| formula | case | theory | remark | ν_res, lowest resonant scattering frequency of phonons, sharp or broad, from phase shifts [THz] |
|---|---|---|---|---|
| 4H-SiC | point defect Sb_C, 4H, hexagonal carbon site, neutral defect with 1 unpaired electron | HSE06 (partly with r2SCAN force constants) + T-matrix | not checked against measurements; leaves out scattering by the defect's spin or reorientation; from a small supercell, whose images affect the defect strongly | 3.6 |